Computed values

Compound, Space group, Method, Calculated band gap [eV]
CsTaCl₆, "R3̄, no. 148", DD-RSH-CAM, 5.38